* Zr₄CN₃ (Pm3̄m): r2SCAN meta-GGA DOS within ~0.4 eV of EF 0.296 states/eV per atom
* 2H-WTe₂: SCAN hole effective mass (harmonic mean over directions) 0.439 mₑ
* MgZnO2 (C2/m), neutral Mg vacancy, 48-atom cell: DFT (PBEsol) average outward relaxation of the first-neighbor shell around the defect 0.155 Å, maximum change in position of a host atom 0.192 Å
* MnP-type PdSi (Pnma), (010) surface, 5.2 Å film: DFT (PBE) average nearest-neighbor distance 2.410 Å, slab thickness between the outermost nuclei 3.151 Å, minimum interatomic distance 2.404 Å
* ordered Ga₀.₈Al₀.₂As(100) (Imm2), 8.1 Å slab: DFT (PBE) (remark: doubtful: it includes the strain energy of another functional's geometry) surface formation energy 0.60 J m⁻²
* TaNbAsP(010) (Imm2), 8.5 Å slab: DFT (PBE) DOS within ~0.2 eV of EF 0.690 states/eV per atom
* B2NP (P3m1), (11-20) surface, 7.2 Å film: DFT (PBE) (remark: doubtful: it includes the strain energy of another functional's geometry) surface formation energy -0.10 J m⁻²
* HfGeO4 (P21/m): DFT (PBEsol) electron effective mass 0.49 mₑ
* LaZn₃Pt₂ (P6/mmm): SevenNet-l3i5 (machine-learned potential) elastic stiffness coefficient c44 40.18 GPa, maximum zone-centre phonon frequency ω_max of the modelled cell 210.9 1/cm, mixing energy relative to LaZn₅ and LaPt₅ in the P6/mmm structure -245.0 meV atom⁻¹, νH 0.365, aggregate compressional wave velocity VP 3.953 km/s, transverse sound velocity vt of the polycrystalline aggregate 1.823 km/s
* ordered Zr₀.₇₅Ti₁.₂₅N (Amm2): DFT-LDA DOS within ~0.4 eV of EF 0.547 states/eV per atom
* BiSbSe₂Te, free-standing 2D crystal: DFT (PBE) E_vac − E_VBM 5.57 eV
* In₂Ga₃AlSb₆ (P1), neutral In antisite on the Sb site (In_{Sb}) (site 1 of 6), 24-atom supercell, referenced to the pure elements: SevenNet-l3i5 (machine-learned potential) E_form 0.68 eV